First-principles data

Within rev-vdW-DF2, CO adsorbed on Al/Ru-terminated RuAl(110) is found to have a nearest surface Ru distance from adsorbate C of 1.88 angstrom and a length of the C–O bond in the adsorbed state of 1.16 angstrom.